[DFT (LDA)] MnCoGe2 [C2/m]: electronic density of states near the Fermi level (within about 0.2 eV) = 0.734 states/eV per atom, spin polarisation of the electronic states near the Fermi level = 20.24 %, highest spin magnetic moment among all atomic sites = 0.494 μB
[DFT (PBEsol)] Na-In compound Na3In [I4/mmm, No. 139]: electronic density of states near the Fermi level (within about 0.2 eV) = 0.546 states/eV per atom, Fermi velocity averaged over the Fermi surface = 5.787 10⁵ m/s